Computed values

LAK run on CSi2O6 (C2, no. 5) finished: hole mass (harmonic mean over directions) = 2.748 m_e
GLLB-SC run on Be2Zn2SeSTe2 (P3m1, no. 156) finished: hole mass (harmonic mean over directions) = 0.326 m_e
GGA-PBE run on HfSi7C8 (R3m, no. 160) (remark: doubtful) finished: hole mass (harmonic mean over directions) = 1.163 m_e
SCAN run on CsPbCl2Br perovskite (P4/mmm, no. 123), -3% strain along the [100] axis, no transverse cell relaxation finished: hole mass (harmonic mean over directions) = 0.161 m_e
GGA-PBEsol run on Na2BiNbO6 (R3, no. 146) (remark: doubtful) finished: hole mass (harmonic mean over directions) = 3.605 m_e
GGA-PBE run on BaSrZrSnO6 (Pmmm, no. 47) (remark: doubtful) finished: hole mass (harmonic mean over directions) = 1.140 m_e
rev-vdW-DF2 run on Ge8SSe4Te3 (Pm, no. 6), uniaxially strained by +3% along [010] finished: hole mass (harmonic mean over directions) = 0.356 m_e, energy relative to the unstrained cell = 3.131 meV/atom, uniaxial stress, positive in tension = 1.419 GPa
GGA-PBE run on CsGeI2Br (Pmmm, no. 47), (001) in-plane biaxial strain of +2%, no out-of-plane cell relaxation finished: hole mass (harmonic mean over directions) = 0.436 m_e, energy relative to the unstrained cell = 4.251 meV/atom, mean in-plane stress, positive in tension = 0.785 GPa